DFT results

compound	symmetry	case	functional	conduction band minimum below the vacuum level [eV]
Pb2CdSeTe2	C2/m	(100) surface, 13.0 Å film	HSE	3.50
HfS$_3$Se$_3$Sn$_2$	-	two-dimensional structure	HISS	5.30